## YInGaN₃ (yttrium indium gallium nitride) (space group P2₁)
PET-OMat-S+D3(BJ) (machine-learned potential) results
shear modulus (VRH average): 46.43 GPa
aggregate Young's modulus Y (VRH): 124.8 GPa
isotropic Poisson ratio (VRH): 0.344
polycrystalline longitudinal sound velocity: 5.745 km/s
polycrystalline transverse sound velocity: 2.801 km/s
Debye temperature derived from elastic moduli: 382.0 K

## Co2PtNi4 (space group Imm2), (100) surface, 3.8 Å film
WC results
work function: 4.40 eV

## CrGaF4 (space group C2/c), Si substituting for Ga, 1 in 6
r2SCAN results
unit-cell parameter a: 12.99 angstrom
cell parameter along the b axis: 4.911 angstrom
cell parameter along the c axis: 5.399 angstrom
avg. dopant–NN distance (4 neighbors): 1.981 angstrom
relative change in volume per atom: 2.305 %

## 1T-PtSe₂, Ru replacing Pt (Ru_Pt), site fraction 1/9
optPBE-vdW results
DOS within ~0.4 eV of E_F: 0.345 states/eV per atom